crystal	space group	case	theory	result
fcc calcium metal	-	hydrogen interstitial	r2SCAN	binding energy of one added H atom 0.80 eV; volume that one added H atom takes up 1.4 Å³; change of the cell's net moment with one H atom added 0.00 μB
SbAsS3	Pnma, No. 62	hydrogen interstitial	r2SCAN+rVV10, against HSE06's band edges	defect's deepest level, from the nearer band edge 0.75 eV; defect's donor level, below the conduction-band bottom 0.75 eV; defect's acceptor level, above the valence-band top 1.15 eV; formation energy of interstitial H⁺ at the valence-band top -0.06 eV